First-principles data

crystal & space group & system & theory & remark & result & lab value \\
\hline
ZnCdTe₂ & No. 122 & - & r2SCAN & - & ε∞ (r2SCAN) 7.71 & - \\
HoPdAs & Pnma & (101) surface & r2SCAN & - & surface energy 1.36 J/m2 & - \\
VRuP & Pnma & - & r2SCAN & - & average volume per atom 13.2 Å³ per atom & - \\
beta-zirconium monosilicide (111) & - & - & RPBE & - & H adsorption energy (RPBE) -0.20 eV & - \\
Ca₃CoC₃N₃ & No. 176 & - & HSE06 & - & theoretical Eg^dir 2.01 eV & - \\
Zr₇Sr₂O₁₆ & No. 148 & - & an estimate of Ce³⁺'s light (r2SCAN+U ΔSCF and a learned potential's force constants) & - & estimated Stokes shift for trivalent cerium 0.26 eV; estimated FWHM of each of the two Ce³⁺ emission bands at 300 K 212 meV & - \\
Tm₃AsS₂ & No. 71 & - & r2SCAN & 4f moments left out & net magnetic moment μ 0.00 Bohr magnetons per atom & - \\
Mg₃LaSb₃ (101̄0) & No. 194 & - & r2SCAN & on (10−10), O next to Mg, H to Sb & r²SCAN barrier height Eb for dissociative chemisorption of gaseous H₂O 0.02 eV; activation barrier Ea for H₂O(ads) dissociation calculated with the r2SCAN functional 1.20 eV; energy of the H₂O dissociation transition state with the r2SCAN functional 0.016 eV; r2SCAN dissociative adsorption energy of H₂O (adjacent fragments) -0.34 eV & - \\
PtGe₆₄ & No. 166 & - & r2SCAN+rVV10 & - & particle elongation (Gibbs–Wulff construction) 1.006; equilibrium morphology flatness 1; area fraction of the dominant facet family in the Wulff shape 25 %; average surface energy of the equilibrium crystal shape 1.18 J/m2; formation energy ΔEf for a 5 nm crystallite 0.232 eV atom⁻¹; sphericity Ψ of the equilibrium particle shape 0.97 & - \\
calcium orthostannate & No. 55 & - & evGW0 & - & theoretical band gap 5.42 eV & band gap 5.05 eV \\
C₂O₂N₂Br₂ & No. 14 & - & r2SCAN+rVV10 & - & shear modulus G 5 GPa; tensile modulus 13 GPa & - \\
KSrBi2 & P4/mmm & - & r2SCAN & - & net magnetic moment μ 0.00 Bohr magnetons per atom & - \\
KGaTe2 & I-42d & (211) surface & r2SCAN+rVV10 & - & surface energy 0.37 J/m2 & - \\
Nb₂ScO₆ & No. 14 & - & HSE06 & - & theoretical band gap 0.00 eV & - \\
V₃Ti₂Li₃O₁₀ & No. 2 & - & r2SCAN+U & - & K0 98 GPa & - \\
BeMgTe₂ & No. 122 & - & G0W0 with spin-orbit coupling & - & theoretical band gap 3.28 eV & - \\